DFT results

crystal, symmetry, functional, ΔEf [eV atom⁻¹]
HfAl₂PbSe₆, R-3, LAK, -1.0